Simulation summary

crystal & symmetry & theory & remark & speed of sound (shear waves, polycrystal) [km s⁻¹] & Debye temperature derived from elastic moduli [K] \\
\hline
InAl$_{2}$GaMg$_{2}$O$_{8}$ & Cm, No. 8 & MACE-MPA-0 (machine-learned potential) & - & 4.184 & 629.3 \\
Li5Y3 & Amm2 & HSE06 & doubtful & 2.240 & 252.5 \\
Cu$_{2}$Rh$_{3}$CoMo$_{2}$ & C222, No. 21 & SevenNet-l3i5 (machine-learned potential) & - & 2.123 & 300.1 \\
Mn3Cu4Ge2 & P-62m & PBEsol & - & 2.769 & 397.5 \\